Calculated properties

When interstitial Al in zinc-blende InP [F-43m] (charge +2, 1 unpaired electron) is calculated with PBEsol, the distance from Al to P (the 4 nearest P) is 2.46 Å, the stretching force constant between Al and P (the 4 nearest P) is 3.0 eV/Å², the distance from Al to In (the 6 nearest In) is 3.14 Å and the stretching force constant between Al and In (the 6 nearest In) is 2.0 eV/Å².